Computed values

Task: estimate the r2SCAN result for PtCuAu14 in #38.
Answer: volume per atom 17.1 Å³ per atom

Q: What does HSE06 give for Ba4CrNb3O12 in #229?
A: The calculated spin-resolved band gap (one channel) is 4.03 eV.

Task: estimate the r2SCAN result for GdUIr2 in P21/m.
Answer: total DOS at the Fermi energy calculated with SOC 0.82 per eV per atom

Task: estimate the r2SCAN result for the 193Ir Mössbauer spectrum of Sc2IrPd3Ge4 in P-4m2.
Answer: chemical isomer shift of Ir relative to iridium metal -0.42 mm/s

Task: estimate the r2SCAN result for MgPtGe2 in #63.
Answer: density of electronic states at εF 0.26 per eV per atom

Task: estimate the r2SCAN result for LaPd8 in #139.
Answer: mean Bader basin volume V_Bader of La 17.4 Å^3 and mean Bader basin volume V_Bader of Pd 16.4 Å^3

Task: estimate the r2SCAN result for Zn4MnSe5 in P3m1.
Answer: mean Bader basin volume V_Bader of Zn 14.7 Å^3, mean Bader basin volume V_Bader of Mn 15.1 Å^3 and mean Bader basin volume V_Bader of Se 31.6 Å^3

Task: estimate the r2SCAN result for Sc2CuAuSn2 in #6.
Answer: formation energy -0.72 eV per atom

Task: estimate the r2SCAN result for CoIr in #51.
Answer: magnetic moment 0.00 μB per atom

Task: estimate the r2SCAN result for LaAu(CO3)2 in C2/c.
Answer: elastic constant C11 96.5 GPa, elastic constant C12 80.8 GPa, elastic constant C13 43.3 GPa, elastic constant C22 76.5 GPa, elastic constant C23 36.0 GPa and elastic constant C33 232 GPa

Q: What does r2SCAN give for Ca2Pd3GaAl4 in #115?
A: The absorption cross section per unit volume of a small sphere in water from 400 to 700 nm is 29 μm²/μm³ and the absorption cross section per unit volume of a small sphere in water from 700 to 1350 nm is 3.5 μm²/μm³.

Task: estimate the r2SCAN+rVV10 shifted to the HSE06 gap result for Tl2CdBr2Cl2 in #40.
Answer: na(589 nm) 2.13, b-axis refractive index at 589 nm 2.09 and nc(589 nm) 2.11